BeInAlSe4 in I-4 by BEEF-vdW => hole eff. mass (directional harmonic avg.) 0.413 m0, Hill-averaged shear modulus GH 24.57 GPa, VRH Young's modulus 61.28 GPa, C11 60.66 GPa, C12 26.97 GPa
hexagonal Na2Be2PAs in P-6m2 by LDA+SOC => hole eff. mass (directional harmonic avg.) 0.343 m0
monoclinic InAl4GaN6 in Cm by r²SCAN+D3(BJ) => hole eff. mass (directional harmonic avg.) 0.693 m0, maximum zone-centre phonon frequency ω_max of the modelled cell 776.8 cm⁻¹, formation energy referenced to the P31m phases of InGa5N6 and InAl5N6 -4.761 meV per atom
trigonal ScAgSe2 in P3m1 by TASK => hole eff. mass (directional harmonic avg.) 0.418 m0
monoclinic PbB2S2OF2 in Cm by r²SCAN+rVV10 (remark: doubtful) => hole eff. mass (directional harmonic avg.) 1.113 m0, maximum zone-centre phonon frequency ω_max of the modelled cell 1080 cm⁻¹
trigonal CsYCdI6 in P312 by DFT (LDA) => hole eff. mass (directional harmonic avg.) 1.357 m0, C11 23.66 GPa, C12 13.00 GPa, C13 12.13 GPa, C33 7.83 GPa
tetragonal SnCd3Te4 in I-42m by DFT (PBEsol) => hole eff. mass (directional harmonic avg.) 0.587 m0
monoclinic BeMg3SeS3 in Cm by r²SCAN+D3(BJ) (remark: doubtful) => hole eff. mass (directional harmonic avg.) 0.801 m0
HfHgSe2 in P3m1 by TASK => hole eff. mass (directional harmonic avg.) 1.060 m0
triclinic KRbI2BrCl in P1 by DFT (r2SCAN) (remark: doubtful) => hole eff. mass (directional harmonic avg.) 2.228 m0
Na3Li3TePo2 in Imm2 by optB86b-vdW => hole eff. mass (directional harmonic avg.) 0.476 m0
orthorhombic Na2SnGeTe4 in Fmm2 by r²SCAN+D3(BJ) (remark: doubtful) => hole eff. mass (directional harmonic avg.) 0.820 m0